Calculated properties

gas-phase reaction Al(CH3CH(CH3)O)(CH3)2 + Si(O)(OSiH3)3 → Al(CH3CH(CH2)O)(CH3)2 + Si(OH)(OSiH3)3, second reactant: a molecular model of a non-bridging oxygen, which is an Si-O radical; surface modeled: silica
functional: ωB97X-D3(BJ)
entropy of activation at 298 K and 1 bar (doublet pathway, from separated reactants): -260.9 J/(mol K)
change in zero-point energy on going from the free reactants to the doublet transition state: -9.6 kJ/mol

metathesis reaction TiF4 + SiH(CH3)3 → TiHF3 + SiF(CH3)3 in the gas phase
functional: ωB97X-D3(BJ)
entropy of the singlet transition state relative to the separated reactants at 298 K and 1 bar: -153.7 J/(mol K)
zero-point energy correction to the activation enthalpy from separated reactants (singlet pathway): 3.6 kJ/mol

reaction of Al(CH3)2Cl with Si2H6 to form Al(SiH3)(CH3)Cl and SiH3CH3 in the gas phase
functional: ωB97X-D3(BJ)
entropy of the singlet transition state relative to the separated reactants at 298 K and 1 bar: -188.3 J/(mol K)
zero-point energy correction to the activation enthalpy from separated reactants (singlet pathway): 12.8 kJ/mol

gas-phase abstraction Ru(dmbd)(CO)3 + NH2 → Ru(CH3C(CH2)C(CH2)CH2)(CO)3 + NH3, dmbd: 2,3-dimethylbutadiene
functional: ωB97X-D3(BJ)
entropy of activation at 298 K and 1 bar (doublet pathway, from separated reactants): -143.2 J/(mol K)
change in zero-point energy on going from the free reactants to the doublet transition state: -2.6 kJ/mol

gas-phase reaction H2O + Si(OH)3(Si(OH)3) → SiH(OH)3 + Si(OH)4, second reactant: a molecular model of an oxygen vacancy, which is an Si-Si bond; surface modeled: silica
functional: ωB97X-D3(BJ)
entropy of the singlet transition state relative to the separated reactants at 298 K and 1 bar: -167.4 J/(mol K)
zero-point energy correction to the activation enthalpy from separated reactants (singlet pathway): 10.7 kJ/mol

metathesis reaction NbF5 + BCl3 → NbClF4 + BCl2F in the gas phase
functional: ωB97X-D3(BJ)
entropy of the singlet transition state relative to the separated reactants at 298 K and 1 bar: -163.5 J/(mol K)
zero-point energy correction to the activation enthalpy from separated reactants (singlet pathway): 1.4 kJ/mol

gas-phase reaction MoCl5 + cyclo[OSiH2OSiH2] → Mo(OSiH2OSiH2Cl)Cl4, second reactant: a molecular model of a siloxane ring of two Si; surface modeled: silica
functional: ωB97X-D3(BJ)
entropy of activation at 298 K and 1 bar (doublet pathway, from separated reactants): -177.1 J/(mol K)
change in zero-point energy on going from the free reactants to the doublet transition state: 3.5 kJ/mol

gas-phase reaction HfCp2Cl2 + Si(OH)(CH3)(OSiH3)2 → Hf(OSi(CH3)(OSiH3)2)Cp2Cl + HCl, second reactant: a molecular model of a silanol beside a methyl; surface modeled: a low-k organosilicate
functional: ωB97X-D3(BJ)
entropy of the singlet transition state relative to the separated reactants at 298 K and 1 bar: -232.4 J/(mol K)
zero-point energy correction to the activation enthalpy from separated reactants (singlet pathway): -0.9 kJ/mol

MoOF4 + SiH4 → MoH(SiH3O)F4 (addition, gas phase)
functional: ωB97X-D3(BJ)
entropy of the singlet transition state relative to the separated reactants at 298 K and 1 bar: -133.3 J/(mol K)
zero-point energy correction to the activation enthalpy from separated reactants (singlet pathway): 7.2 kJ/mol

gas-phase proton-transfer reaction TiCl4 + CH3OH → Ti(CH3O)Cl3 + HCl
functional: ωB97X-D3(BJ)
entropy of the singlet transition state relative to the separated reactants at 298 K and 1 bar: -141.9 J/(mol K)
zero-point energy correction to the activation enthalpy from separated reactants (singlet pathway): -10.1 kJ/mol

reaction of AlF3 with SiHCl3 to form Al(SiCl3)F2 and HF in the gas phase
functional: ωB97X-D3(BJ)
entropy of the singlet transition state relative to the separated reactants at 298 K and 1 bar: -150.5 J/(mol K)
zero-point energy correction to the activation enthalpy from separated reactants (singlet pathway): -1.5 kJ/mol

metathesis reaction TiI4 + Zn(C2H5)2 → Ti(C2H5)I3 + Zn(C2H5)I in the gas phase
functional: ωB97X-D3(BJ)
entropy of the singlet transition state relative to the separated reactants at 298 K and 1 bar: -174.9 J/(mol K)
zero-point energy correction to the activation enthalpy from separated reactants (singlet pathway): 1.3 kJ/mol